First-principles data

[scalar-relativistic Hartree-Fock] Ni–Zn pair (neutral atoms, isolated), pair energy minus the sum of the isolated-atom energies, lowest state found (remark: not checked against measurements): interaction energy at a separation of 0.25 Å = 8795.4 eV, interaction energy at a separation of 0.3 Å = 5708.2 eV, interaction energy at a separation of 0.35 Å = 3913.9 eV, interaction energy at a separation of 0.4 Å = 2629.1 eV, interaction energy at a separation of 0.45 Å = 1802.5 eV, interaction energy at a separation of 0.5 Å = 1271.8 eV
[r2SCAN on r2SCAN+rVV10 geometries] bare hexagonal La2O3(0001), Cl atom (bonded to 3 La of the surface) of the adsorbed product of the step MoO2Cl2 → MoO2Cl* + Cl*, coverage 0.83 per nm² (remark: the product may have lower forms; a little less sure, as it converged slowly): final-state Bader charge of Cl, including the core-hole charge = 0.02 e, increase in the adsorbate's Bader electron population with the core hole (an overestimate of the charge transfer) = 0.13